First-principles data

amorphous In-Ga-Zn-O (In:Ga:Zn = 1:3:2), Zn atom (neighbours O at 1.92, 1.94 and 2.09 Å; H at 1.66 Å; nearest metal Ga at 2.80 Å; 1.66 Å from the defect) at an O vacancy holding one H (charge 0; as H on metal; the missing O was bonded to 2 Ga and 1 Zn; nearest metals Ga at 1.7 Å, Ga at 1.8 Å, Zn at 2.0 Å, Ga at 3.5 Å and Zn at 3.6 Å) by HSE06 on r2SCAN geometries (remark: not checked against measurements; a learned potential made the glass; the isotropic part lacks core polarization; this form is never the stable one in HSE06) -> a_iso(⁶⁷Zn) 13.9 MHz, smallest-magnitude principal value of the ⁶⁷Zn hyperfine tensor 9.5 MHz, ⁶⁷Zn hyperfine principal value (intermediate in magnitude) 13.4 MHz, ⁶⁷Zn hyperfine coupling A_zz (largest-magnitude principal value) 18.7 MHz
amorphous InGaZnO4 cooled from the melt at 3 K/ps, Zn atom (neighbours O at 1.88, 1.91, 1.92 and 2.07 Å; nearest metal Zn at 2.89 Å; 2.64 Å from the defect) at an O vacancy (charge +1; the missing O was bonded to 1 In, 1 Ga and 2 Zn; nearest metals In at 1.7 Å, Ga at 2.0 Å, Zn at 2.3 Å, Zn at 2.6 Å and Ga at 3.5 Å) by r²SCAN (remark: not checked against measurements; a learned potential made the glass; the isotropic part lacks core polarization; this form is never the stable one in HSE06) -> a_iso(⁶⁷Zn) -7.5 MHz, smallest-magnitude principal value of the ⁶⁷Zn hyperfine tensor -6.5 MHz, ⁶⁷Zn hyperfine principal value (intermediate in magnitude) -7.1 MHz, ⁶⁷Zn hyperfine coupling A_zz (largest-magnitude principal value) -8.8 MHz
non-crystalline Ga-Zn oxide of metal composition Ga:Zn = 1:5, Zn atom (neighbours O at 1.93, 1.98 and 2.00 Å; H at 1.68 Å; nearest metal Ga at 2.95 Å; 1.68 Å from the defect) at an O vacancy holding one H (charge 0; as H on metal; the missing O was bonded to 1 Ga and 3 Zn; nearest metals Ga at 1.6 Å, Zn at 2.0 Å, Zn at 2.1 Å, Zn at 2.8 Å and Ga at 3.2 Å) by HSE06 on r2SCAN geometries (remark: not checked against measurements; a learned potential made the glass; the isotropic part lacks core polarization; this form is never the stable one in HSE06) -> a_iso(⁶⁷Zn) 82.7 MHz, smallest-magnitude principal value of the ⁶⁷Zn hyperfine tensor 76.5 MHz, ⁶⁷Zn hyperfine principal value (intermediate in magnitude) 77.3 MHz, ⁶⁷Zn hyperfine coupling A_zz (largest-magnitude principal value) 94.2 MHz
amorphous In-Zn oxide (In:Zn = 1:3), Zn atom (neighbours O at 2.01, 2.02, 2.02 and 2.11 Å; H at 1.80 Å; nearest metal Zn at 2.77 Å; 1.8 Å from the defect) at interstitial H (charge 0; as H on metal; nearest metals Zn at 1.8 Å, Zn at 1.8 Å, Zn at 2.4 Å, Zn at 3.0 Å and Zn at 3.1 Å) by LAK on r2SCAN geometries (remark: a learned potential made the glass; the structure isn't a minimum in HSE06; the isotropic part lacks core polarization; this form is never the stable one in HSE06) -> a_iso(⁶⁷Zn) -14.7 MHz, smallest-magnitude principal value of the ⁶⁷Zn hyperfine tensor -1.3 MHz, ⁶⁷Zn hyperfine principal value (intermediate in magnitude) -16.3 MHz, ⁶⁷Zn hyperfine coupling A_zz (largest-magnitude principal value) -26.4 MHz
non-crystalline Ga-Zn oxide of metal composition Ga:Zn = 1:2, Zn atom (neighbours O at 1.91, 1.97, 1.97 and 2.02 Å; nearest metal Zn at 2.74 Å; 4.38 Å from the defect) at an O vacancy (charge +1; the missing O was bonded to 2 Ga and 1 Zn; nearest metals Ga at 1.7 Å, Ga at 1.7 Å, Zn at 2.2 Å, Zn at 2.7 Å and Zn at 3.6 Å) by r²SCAN (remark: not checked against measurements; a learned potential made the glass; the isotropic part lacks core polarization; this form is never the stable one in HSE06) -> a_iso(⁶⁷Zn) 4.6 MHz, smallest-magnitude principal value of the ⁶⁷Zn hyperfine tensor 3.6 MHz, ⁶⁷Zn hyperfine principal value (intermediate in magnitude) 3.8 MHz, ⁶⁷Zn hyperfine coupling A_zz (largest-magnitude principal value) 6.4 MHz
non-crystalline Ga-Zn oxide of metal composition Ga:Zn = 2:1, Zn atom (neighbours O at 1.93, 1.96, 1.96 and 2.00 Å; H at 1.71 Å; nearest metal Ga at 2.88 Å; 1.71 Å from the defect) at interstitial H (charge 0; as H on metal; nearest metals Zn at 1.7 Å, Ga at 1.9 Å, Ga at 2.6 Å, Zn at 2.8 Å and Ga at 3.4 Å) by r²SCAN (remark: a learned potential made the glass; the structure isn't a minimum in HSE06; the isotropic part lacks core polarization; this form is never the stable one in HSE06) -> a_iso(⁶⁷Zn) -43.9 MHz, smallest-magnitude principal value of the ⁶⁷Zn hyperfine tensor -22.9 MHz, ⁶⁷Zn hyperfine principal value (intermediate in magnitude) -46.1 MHz, ⁶⁷Zn hyperfine coupling A_zz (largest-magnitude principal value) -62.8 MHz
amorphous In-Ga-Zn-O (In:Ga:Zn = 1:1:2), Zn atom (neighbours O at 1.87, 1.90 and 1.96 Å; nearest metal In at 2.80 Å; 2.21 Å from the defect) at an O vacancy holding one H (charge 0; as H on metal; the missing O was bonded to 2 Ga and 1 Zn; nearest metals In at 1.9 Å, Zn at 2.2 Å, Ga at 2.7 Å, In at 3.0 Å and Ga at 3.1 Å) by LAK on r2SCAN geometries (remark: not checked against measurements; a learned potential made the glass; it may ionize in a larger cell; the isotropic part lacks core polarization; this form is never the stable one in HSE06) -> a_iso(⁶⁷Zn) 48.9 MHz, smallest-magnitude principal value of the ⁶⁷Zn hyperfine tensor 42.7 MHz, ⁶⁷Zn hyperfine principal value (intermediate in magnitude) 44.1 MHz, ⁶⁷Zn hyperfine coupling A_zz (largest-magnitude principal value) 60.0 MHz
amorphous In-Ga-Zn-O (In:Ga:Zn = 1:3:6), Zn atom (neighbours O at 1.90, 1.92, 1.96 and 2.40 Å; nearest metal Ga at 2.96 Å; 4.17 Å from the defect) at an O vacancy holding one H (charge 0; as H on metal; the missing O was bonded to 2 Ga and 1 Zn; nearest metals Ga at 1.8 Å, Zn at 2.0 Å, Ga at 2.4 Å, Zn at 2.5 Å and Zn at 3.1 Å) by LAK on r2SCAN geometries (remark: not checked against measurements; a learned potential made the glass; it may ionize in a larger cell; the isotropic part lacks core polarization; this form is never the stable one in HSE06) -> a_iso(⁶⁷Zn) 15.7 MHz, smallest-magnitude principal value of the ⁶⁷Zn hyperfine tensor 14.8 MHz, ⁶⁷Zn hyperfine principal value (intermediate in magnitude) 15.2 MHz, ⁶⁷Zn hyperfine coupling A_zz (largest-magnitude principal value) 17.2 MHz